non-crystalline Ga-Zn oxide of metal composition Ga:Zn = 1:2, O atom (bonded to 1 Ga and 3 Zn; 3.30 Å from the defect) at an O vacancy with one H 2.6 Å away (charge -1; as H on metal; the missing O was bonded to 4 Zn; the metals nearest to the vacant site are Zn at 1.5 Å, Zn at 1.6 Å, Zn at 1.8 Å, Zn at 2.1 Å and Zn at 3.5 Å)
functional: HSE06 on r²SCAN geometries
remark: such values missed their lab check; a learned potential made the glass; metals trap two of the electrons, and in HSE06 such forms are almost never as stable as charge +1
¹⁷O quadrupolar coupling constant C_Q: -2.16 MHz

diffusion of the interstitial N along the coincidence interface of tetragonal MoSi2(110) with Si-terminated 3C-SiC(111), matched at 4:9 surface cells, rotated by 0.1°, SiC strained by -2% and -2.3%
functional: RPBE
remark: the same calculation in r2SCAN missed its lab check; an idealized interface
segregation energy of the defect from the MoSi2 lattice interior (negative = trapped at the boundary): -4.20 eV

wurtzite (B4) ZnO with a bare (10-10) surface, surface O atom (bonded to 2 Zn, and to Si of the adsorbate; level with the adsorbate-free surface's top heavy atom) beside reacted SiH4 (split into SiH3 (on O) and H (on Zn)), coverage 0.75 per nm²
functional: HSE06 ΔSCF on r²SCAN+rVV10 geometries
remark: its lab check passed, but had no case like this; other products may be lower
EB(O 1s) (adsorbate-free surface E_vac = 0, calibrated to one experimental line): 536.57 eV
O 1s core-level shift with respect to the substrate line: 1.20 eV

zirconium orthosilicate (I41/amd, No. 141), Sr_Zr
functional: r2SCAN meta-GGA
shortest Sr–O bond length, q = 0: 2.25 Å
Δr(Sr) from the lattice site, q = 0: 0.20 Å
shortest Sr–O bond length, q = -1: 2.26 Å
Δr(Sr) from the lattice site, q = -1: 0.07 Å

Pca2₁ ZrO2, (011) film at +2% biaxial strain, lowest unconstrained path found for polarization reversal in 32 formula units
functional: GGA-PBEsol
remark: not checked against measurements
ferroelectric switching energy barrier: 21.9 meV per formula unit

W(110)-(2×1)-O (θ = 1/2, 3-fold hollow sites), O atom (in ClMoO2; bonded to Mo, and to 3 W of the surface) of reacted MoO2Cl2 (split into ClMoO2 (on W) and Cl (on W)), coverage 0.88 per nm²
functional: RPBE ΔSCF on r²SCAN+rVV10 geometries
remark: not checked against measurements; other products may be lower
O 1s BE shift (after adding the work function of the surface without adsorbates, reference: O attached to Mo in MoO2Cl2 vapor): -2.57 eV

amorphous form of In2O3, O atom (neighbours In at 2.06 Å (which has 5 O), In at 2.12 Å (6 O), In at 2.15 Å (6 O); 3.86 Å from the defect) at an O vacancy (charge +2; the missing O was bonded to 4 In; nearest metals In at 2.1 Å, In at 2.1 Å, In at 2.6 Å, In at 3.0 Å and In at 3.5 Å)
functional: r2SCAN meta-GGA
remark: such values missed their lab check; a learned potential made the glass
¹⁷O quadrupolar coupling constant C_Q: 4.82 MHz
quadrupolar asymmetry parameter ηQ: 0.56

gaseous MoCl3(NCMe)2, name: bis(acetonitrile)trichloromolybdenum
functional: ωB97M-V//ωB97X-D3(BJ)
remark: not checked against measurements; a ground state's spin is unsure
negative-ion vertical detachment energy (ion made up of loosely held fragments): 3.08 eV

amorphous In-Ga-Zn-O (In:Ga:Zn = 2:1:3), Zn atom (bonded to 4 O; 3.98 Å from the defect) at interstitial H (charge -1; as a hydroxyl; nearest metals Zn at 2.4 Å, Zn at 2.5 Å, Ga at 2.5 Å, In at 2.8 Å and Ga at 3.0 Å)
functional: r2SCAN meta-GGA
remark: not checked against measurements; a learned potential made the glass; metals trap two of the electrons, and in HSE06 such forms are almost never as stable as charge +1; includes a lasting rearrangement of the glass; without the cell's charged background, about 0.2 eV higher per unit of positive charge; with the core hole its sign may differ
Zn 1s binding energy shift in the initial-state approximation, relative to the Zn mean in the pristine film: -0.10 eV
initial-state Zn 1s core-level shift (CLS) from the same atom's binding energy in the pristine structure: 0.00 eV

clean Ir(111), band of the symmetric C-H stretch of CH3 bonded to Ir (one mode per cell) at the reacting site after the step SiMe3* → SiMe2* + Me* (earlier: SiMe3(NMe2) dissociates at its bond to NMe2), 1.0 nm² cell
functional: r²SCAN+rVV10
remark: such values missed their lab check in r2SCAN+rVV10; the product may have lower forms
harmonic vibrational frequency: 2993 cm^-1
anharmonic wavenumber estimated from a Morse potential: 2859 cm^-1
harmonic wavenumber with deuterium substituted for hydrogen: 2140 cm^-1

vacuum-separated HfO2 (001) slab containing 6 cation planes and constructed from the tetragonal structure (space group P42/nmc), indexed on a 3.6 × 3.6 × 5.2 Å cell, with 4 H2O taken up on each face per 25 Å² cell
functional: r²SCAN+rVV10
remark: not checked against measurements; it may have no barrier to the lower form; only metastable
longitudinal surface stress along the 5.04 Å edge of the surface cell (negative if compressive): -1.09 N/m
in-plane surface stress normal to the 5.04 Å lattice vector (positive = tensile): -1.06 N/m
magnitude of the surface shear stress along the 5.04 Å cell edge: 1.42 N/m

atomic I adsorbed on Ni/Si-terminated NiSi(111) precovered with 1.3 iPr-amd per nm², 1.54 nm² cell, iPr-amd: N,N'-diisopropylacetamidinate
functional: rev-vdW-DF2
remark: this method missed its lab check on clean surfaces; the layer rearranges into a higher form than its reference, and a lower one may exist; the clean surface's cell may differ in width
ΔE_ads relative to the clean surface (positive = weaker adsorption): 0.20 eV

clean Cu(111), C atom (in CO; bonded to O, and to 3 Cu of the surface) of reacted Fe(CO)5 (split into C4FeO4 (on Cu) and CO (on Cu)), coverage 1.14 per nm²
functional: RPBE ΔSCF on r²SCAN+rVV10 geometries
remark: not checked against measurements; other products may be lower
core-level C 1s binding-energy shift (relative to C bonded to O and Fe in gaseous Fe(CO)5, a mean over 5 such atoms, after adding the adsorbate-free surface's work function): -3.45 eV

MgO (Fm-3m), Cr on Mg's site, neutral, 4 unpaired electrons
functional: GGA-PBEsol
remark: sensitive to a small gap between the defect's levels
smallest eigenvalue of the on-site force-constant matrix of Cr: 11.7 eV/Å²
middle eigenvalue of the on-site force-constant matrix of Cr: 13.4 eV/Å²
on-site spring constant k_max of chromium in the direction of greatest stiffness: 14.2 eV/Å²

nickel germanide (Pnma, No. 62), (001)-oriented surface, MnP-type structure, axes b < a < c, 17.4 Å slab, cut between atomic planes 1.00 Å apart, with Ge outermost on both sides, reconstructed in a cell of 5.31 × 6.91 Å, for the Ge atom 1.71 Å below the outermost atom
functional: r2SCAN meta-GGA
q_Bader: 0.06 e
closest Ge-Ni contact: 2.289 Å

the aqueous cleavage of the Si-As bond of SiF3-AsH2 (a cluster model of arsenic-doped silicon) by OH⁻, 3 further explicit waters, etchant at 1 mol/L, associative path
functional: r²SCAN-D4/SMD//B3LYP-D4
remark: this method missed its lab check
overall free-energy barrier ΔG‡ (25 °C, largest climb from the reactants or any earlier minimum): 39.3 kJ/mol
log10 of the Eyring rate constant per bond (s⁻¹) at 25 °C and 1 M etchant: 5.9

ScAl7N8 (Cm), Gd on Al's site, an ordered alloy, on the 2a site with 4 N neighbours at a mean 1.91 Å, with the pure elements as reservoirs
functional: rev-vdW-DF2 with HSE06 band edges
remark: not converged with the cell's size; the guest's 4f shell is frozen; not checked against measurements
ΔHf (EF = E_VBM + Eg/2): 1.49 eV
thermodynamically stable charge state at EF = E_VBM + Eg/2: 0.00 e

bare RuAl(110), C atom (bonded to 2 H and 2 C; one of 2 alike) of intact adsorbed (benzene)(1,3-cyclohexadiene)ruthenium, coverage 1.00 per nm²
functional: r²SCAN+rVV10
remark: partly dissociated, with a bond stretched by over 18%; at best metastable, as a reacted form is lower
perpendicular height above the outermost heavy atom of the adsorbate-free substrate: 3.1 Å

silicon, C_i–Pt_Si pair, net spin 0 μB at charge 0 and 1 μB at charge -1, in a metastable form at charge 0
functional: DD-r²SCAN
remark: the same atoms are lower as another defect; a lower electronic state was found; the carrier changes its orbital on the way; such barriers missed their lab check, and real ones can be far lower
activation barrier for capture of an electron at charge 0, Marcus model: 0.12 eV
Eb (Marcus), hole capture, q = -1: 0.01 eV

Si(OSiH3)F2–OSiH3 + H2O (aqueous Si–O cleavage, SiO2 cluster model), 4 further explicit waters, in pure water, an alternative to the lowest path found, associative path
functional: ωB97M-V/C-PCM//B3LYP-D4
remark: this method missed its lab check
overall free-energy barrier ΔG‡ (25 °C, largest climb from the reactants or any earlier minimum): 68.0 kJ/mol

fluorite PtAl2(110) with 8.1 O atoms per nm², deposited at random and annealed, mean of 2 samples, 148 Å² surface cell
functional: r2SCAN meta-GGA
remark: not checked against measurements
share of surface-reflected electrons that conserve k∥: 0.30
interband share of electron reflection: 0.53

MFM capacitor at V = 0 (film: Pca21 Hf0.5Zr0.5O2 (001), both electrodes: Mo (110)), 8 cation planes thick, ordered alloy, bcc Mo strained to fit the film, abrupt single-domain model, polarization counted from cubic fluorite, with Hf in place of all the outermost cations at its top interface, polarized away from the top interface
functional: TASK on r²SCAN+rVV10 geometries
remark: not checked against measurements
top-interface CBO shift from the stoichiometric-interface value: -0.03 eV

O interstitial near the SiO2–Si(110) interface, 3.2 Å into the amorphous SiO2 from interface 1, bonded to 2 Si at charge 0, bonded to 1 H + 1 Si at charge -2
functional: HISS
remark: one site in one model; one charge is only metastable; its rebonding leaves an atom further out short of a bond; the same calculation in HSE06 missed its lab check
ε(0/-1) − E_VBM, Si: 2.06 eV

clean GaAs(110), reaction H2 → H* + H* (dissociative adsorption), 1.35 nm² cell
functional: transition-state theory on rev-vdW-DF2//r²SCAN+rVV10
remark: r2SCAN+rVV10 missed its lab check on barriers
log10 of the reaction rate per free site in s⁻¹ from the gas at 1 Torr and 100 °C: -13.1
log10 of the reaction rate per free site in s⁻¹ from the gas at 1 Torr and 200 °C: -9.6
log10 of the reaction rate per free site in s⁻¹ from the gas at 1 Torr and 300 °C: -7.2
log10 of the reaction rate per free site in s⁻¹ from the gas at 1 Torr and 400 °C: -5.6

reaction HI* → H* + I* on Mo(110) precovered with 2.3 acac per nm², 1.75 nm² cell, acac: acetylacetonate
functional: harmonic transition-state theory on RPBE//rev-vdW-DF2
remark: the layer has a lower arrangement that the search missed; any barrier to entering the layer is left out; the saddle is mainly another motion than the bond's breaking
log10 of the reactive sticking probability at 300 °C, assuming no blocking by the layer: -10.1

reaction SiH3CH3* → SiH2CH3* + H* on Si-terminated tetragonal MoSi2(112) precovered with 3.6 (Cp) per nm², 1.65 nm² cell
functional: rev-vdW-DF2
remark: the layer rearranges into a higher form than its reference, and a lower one may exist; the search may have missed a lower arrangement of the layer
breaking Si-H bond distance at the TS: 2.13 Å
modulus of the imaginary harmonic frequency of the transition structure on a rigid slab: 160 cm^-1
Bader charge on the adsorbate in the transition state (net): -0.36 e
zero-point energy correction to the forward activation energy: -0.06 eV

HZO (Pc, No. 7), C_O–C_O pair, polar orthorhombic phase, Hf and Zr in alternate (001) planes, charge +1, spin 1/2, on the O site with 2 Hf and 2 Zr at a mean 2.19 Å and the O site with 2 Hf and 2 Zr at a mean 2.19 Å, about C1 symmetry, nucleus: C with 1 C at 1.30 Å, 2 Zr at 2.24 to 2.28 Å and 2 Hf at 2.43 to 2.62 Å, part of the defect and with the most spin
functional: HSE06 hybrid DFT
remark: this charge is never the stable one
¹³C isotropic hyperfine parameter a_iso: 2.70 MHz
¹³C anisotropic hyperfine parameter b (A∥ = a + 2b): 25.7 MHz
Voronoi spin population of the atom: 0.283 electrons
local s-channel spin population (PAW-sphere projection): 0.005 electrons
integrated p spin density inside the atomic PAW sphere: 0.128 electrons

Si vacancy near the Si4O5N2/Si(001) interface, 0.6 Å into the Si from interface 2, at a site bonded to 2 O + 2 Si
functional: TASK
remark: one site in one model; one charge is only metastable; includes a wider rearrangement of the stack; the carrier is trapped on other atoms nearby; the same calculation in HSE06 missed its lab check
ε(+1/0) − E_VBM, Si: -1.21 eV

bare (111) facet of bixbyite-structured Sc2O3, reaction Sc* + TaCl5(g) → [1 Ta in Sc's place, with 2 Cl adsorbed]* + ScCl3(g) at a top Sc atom (originally bonded to 5 O), 1.67 nm² cell
functional: HSE06-D3(BJ)//r²SCAN+rVV10
remark: not checked against measurements
reaction energy ΔE of the surface conversion: -3.61 eV

alpha-gallium(III) oxide, Mn_Ga, charge +1, 3 unpaired electrons
functional: HSE06 hybrid DFT
smallest eigenvalue of the on-site force-constant matrix of Mn: 28.1 eV/Å²
middle eigenvalue of the on-site force-constant matrix of Mn: 30.0 eV/Å²
on-site spring constant k_max of manganese in the direction of greatest stiffness: 30.0 eV/Å²

GaF3(01-12) carrying one additional GaF3 formula unit, reaction Ga* + 3 F* + 3 HBr(g) → GaBr3(g) + 3 HF(g) at the added Ga atom (originally bonded to 6 F), 2.01 nm² cell
functional: r²SCAN+rVV10
remark: this method missed its lab check on which materials etch
overall ΔE per removed atom: 1.44 eV

a free-standing (001) film of 6 cation layers cut from polar orthorhombic (Pca21) ZrO2, polar axis c, 1×2 cell, with 2 × (OH⁻ added on the positive face and H⁺ added on the negative face), doped with 2 La for Zr and 1 O vacancy per 53 Å² cell, dopants in the outermost cation layer at the polarization's negative face
functional: one-shot HSE06 on r²SCAN+rVV10 orbitals and geometries
remark: not checked against measurements; sensitive to the arrangement of H; the k-mesh can miss a band edge
ionization energy I at the face with positive polarization charge: 7.38 eV
IP (P⁻ surface): 6.01 eV
EA (positive polar face): 2.19 eV
electron affinity (EA) on the face with negative polarisation charge: 0.82 eV
calculated bandgap (counting any surface states): 5.19 eV